Cr(CO)6 adsorbed on bare α-Al2O3(0001), coverage 0.73 per nm², intact
functional: r²SCAN+rVV10
length of the shortest adsorbate-to-surface O-Al bond: 2.12 Å
largest-magnitude change in Cr-C bond length on adsorption (signed): -0.027 Å

OH adsorbed on Al/Ni-terminated NiAl(110)
functional: rev-vdW-DF2
d(O_ads–Al_surf), shortest: 1.95 Å
O–H bond distance in the adsorbate: 0.98 Å

Al(111) with adsorbed O3 and no other surface species or termination layer, adsorbed as the whole molecule, 0.91 per square nanometre
functional: r²SCAN+rVV10
remark: a lower site may have been missed; at best metastable, as a reacted form is lower in r2SCAN+rVV10
length of the shortest adsorbate-to-surface O-Al bond: 1.83 Å
largest change in O–O bond distance upon adsorption: 0.209 Å